orthorhombic SrCuZn₂Ga in Imm2, #44
functional: DFT-r2SCAN
average partial charge on strontium by Bader partitioning: 1.37 e
average partial charge on copper by Bader partitioning: -0.58 e
average partial charge on zinc by Bader partitioning: -0.27 e
average partial charge on gallium by Bader partitioning: -0.26 e

monoclinic K₃Ba₂NpO₆ in C2/m, #12
functional: r2SCAN+U
average partial charge on potassium by Bader partitioning: 0.82 e
average partial charge on barium by Bader partitioning: 1.51 e
average partial charge on neptunium by Bader partitioning: 2.59 e
average partial charge on oxygen by Bader partitioning: -1.34 e

KCa12Si4O18(SO4)2F in R-3m
functional: DFT-r2SCAN
average partial charge on potassium by Bader partitioning: 0.91 e
average partial charge on calcium by Bader partitioning: 1.61 e
average partial charge on silicon by Bader partitioning: 3.30 e
average partial charge on sulfur by Bader partitioning: 4.06 e
average partial charge on oxygen by Bader partitioning: -1.56 e
average partial charge on fluorine by Bader partitioning: -0.85 e

monoclinic gallium sesquisulfide (Ga₂S₃) in Cm, #8
functional: r2SCAN+rVV10
average partial charge on gallium by Bader partitioning: 1.30 e
average partial charge on sulfur by Bader partitioning: -0.87 e

monoclinic FeAsO in P2₁/c, #14
functional: DFT-r2SCAN
average partial charge on iron by Bader partitioning: 1.04 e
average partial charge on arsenic by Bader partitioning: 0.18 e
average partial charge on oxygen by Bader partitioning: -1.21 e

monoclinic MnIr₃ in C2/m, #12
functional: DFT-r2SCAN
average partial charge on manganese by Bader partitioning: 0.93 e
average partial charge on iridium by Bader partitioning: -0.31 e

monoclinic NaAgBe₂F₆ in C2/c, #15
functional: DFT-r2SCAN
average partial charge on sodium by Bader partitioning: 0.91 e
average partial charge on silver by Bader partitioning: 0.81 e
average partial charge on beryllium by Bader partitioning: 1.79 e
average partial charge on fluorine by Bader partitioning: -0.88 e

orthorhombic NaNiPu₂S₄ in Cmcm, #63
functional: DFT-r2SCAN
average partial charge on sodium by Bader partitioning: 0.90 e
average partial charge on nickel by Bader partitioning: 0.43 e
average partial charge on plutonium by Bader partitioning: 1.75 e
average partial charge on sulfur by Bader partitioning: -1.21 e

orthorhombic SrY₂S₃ in Immm, #71
functional: DFT-r2SCAN
average partial charge on strontium by Bader partitioning: 1.39 e
average partial charge on yttrium by Bader partitioning: 1.78 e
average partial charge on sulfur by Bader partitioning: -1.65 e

AgTaS3 in Cmcm
functional: DFT-r2SCAN
average partial charge on silver by Bader partitioning: 0.46 e
average partial charge on tantalum by Bader partitioning: 2.11 e
average partial charge on sulfur by Bader partitioning: -0.86 e

monoclinic CrV₂Te₄ in Cm, #8
functional: DFT-r2SCAN
average partial charge on chromium by Bader partitioning: 0.98 e
average partial charge on vanadium by Bader partitioning: 1.12 e
average partial charge on tellurium by Bader partitioning: -0.81 e

monoclinic Y₅Ni in C2/m, #12
functional: DFT-r2SCAN
average partial charge on yttrium by Bader partitioning: 0.48 e
average partial charge on nickel by Bader partitioning: -2.41 e

monoclinic ZrTiCo₂Sb₂ in Pm, #6
functional: DFT-r2SCAN
average partial charge on zirconium by Bader partitioning: 1.51 e
average partial charge on titanium by Bader partitioning: 1.38 e
average partial charge on cobalt by Bader partitioning: -0.92 e
average partial charge on antimony by Bader partitioning: -0.52 e

Cs3RbBr4 in Cmmm
functional: r2SCAN+rVV10
average partial charge on cesium by Bader partitioning: 0.83 e
average partial charge on rubidium by Bader partitioning: 0.85 e
average partial charge on bromine by Bader partitioning: -0.84 e

tetragonal MnFe₂NiN in P4/mmm, #123
functional: DFT-r2SCAN
average partial charge on manganese by Bader partitioning: 0.82 e
average partial charge on iron by Bader partitioning: 0.62 e
average partial charge on nickel by Bader partitioning: -0.47 e
average partial charge on nitrogen by Bader partitioning: -1.60 e

orthorhombic ZrTiRu in Cmcm, #63
functional: DFT-r2SCAN
average partial charge on zirconium by Bader partitioning: 1.19 e
average partial charge on titanium by Bader partitioning: 0.71 e
average partial charge on ruthenium by Bader partitioning: -1.91 e

orthorhombic Y₂Pt in Cmc2₁, #36
functional: DFT-r2SCAN
average partial charge on yttrium by Bader partitioning: 1.33 e
average partial charge on platinum by Bader partitioning: -2.65 e

TmCuIn in P-62m
functional: DFT-r2SCAN
average partial charge on thulium by Bader partitioning: 1.52 e
average partial charge on copper by Bader partitioning: -1.05 e
average partial charge on indium by Bader partitioning: -0.48 e

orthorhombic Nb₅Ru₆Zn in Cmmm, #65
functional: DFT-r2SCAN
average partial charge on niobium by Bader partitioning: 1.18 e
average partial charge on ruthenium by Bader partitioning: -1.02 e
average partial charge on zinc by Bader partitioning: 0.23 e

HfZrP2 in P-3m1
functional: DFT-r2SCAN
average partial charge on hafnium by Bader partitioning: 1.78 e
average partial charge on zirconium by Bader partitioning: 1.71 e
average partial charge on phosphorus by Bader partitioning: -1.74 e

monoclinic K₂CeAcTe₄ in P2/m, #10
functional: r2SCAN+rVV10
average partial charge on potassium by Bader partitioning: 0.80 e
average partial charge on cerium by Bader partitioning: 1.73 e
average partial charge on actinium by Bader partitioning: 1.91 e
average partial charge on tellurium by Bader partitioning: -1.31 e

monoclinic NaTiSe₄ in P2₁/c, #14
functional: DFT-r2SCAN
average partial charge on sodium by Bader partitioning: 0.88 e
average partial charge on titanium by Bader partitioning: 1.67 e
average partial charge on selenium by Bader partitioning: -0.64 e

tetragonal Sc₆MgSn in P4/mmm, #123
functional: DFT-r2SCAN
average partial charge on scandium by Bader partitioning: 0.49 e
average partial charge on magnesium by Bader partitioning: -0.48 e
average partial charge on tin by Bader partitioning: -2.44 e

orthorhombic Ca₆Ni₂Au in Immm, #71
functional: DFT-r2SCAN
average partial charge on calcium by Bader partitioning: 1.16 e
average partial charge on nickel by Bader partitioning: -1.86 e
average partial charge on gold by Bader partitioning: -2.37 e

Pt2GaSe3 in P-3m1
functional: r2SCAN+rVV10
average partial charge on platinum by Bader partitioning: -0.11 e
average partial charge on gallium by Bader partitioning: 0.68 e
average partial charge on selenium by Bader partitioning: -0.15 e

tetragonal Hf₅VSi₄ in P4/m, #83
functional: DFT-r2SCAN
average partial charge on hafnium by Bader partitioning: 1.23 e
average partial charge on vanadium by Bader partitioning: 0.52 e
average partial charge on silicon by Bader partitioning: -1.67 e

Zr4Ni2H9 in P-1
functional: DFT-r2SCAN
average partial charge on zirconium by Bader partitioning: 1.71 e
average partial charge on nickel by Bader partitioning: -0.58 e
average partial charge on hydrogen by Bader partitioning: -0.63 e

trigonal Sn₅Te₇ in P3̄m1, #164
functional: r2SCAN+rVV10
average partial charge on tin by Bader partitioning: 0.71 e
average partial charge on tellurium by Bader partitioning: -0.51 e

YMgZnAl in F-43m
functional: DFT-r2SCAN
average partial charge on yttrium by Bader partitioning: 1.34 e
average partial charge on magnesium by Bader partitioning: 1.53 e
average partial charge on zinc by Bader partitioning: -1.24 e
average partial charge on aluminum by Bader partitioning: -1.64 e

Mg3Sb in I4/mmm
functional: DFT-r2SCAN
average partial charge on magnesium by Bader partitioning: 0.93 e
average partial charge on antimony by Bader partitioning: -2.78 e

monoclinic Ca₄AuGa in C2/c, #15
functional: DFT-r2SCAN
average partial charge on calcium by Bader partitioning: 1.22 e
average partial charge on gold by Bader partitioning: -2.62 e
average partial charge on gallium by Bader partitioning: -2.27 e

orthorhombic SbSe₂ in Cmcm, #63
functional: r2SCAN+rVV10
average partial charge on antimony by Bader partitioning: 1.00 e
average partial charge on selenium by Bader partitioning: -0.50 e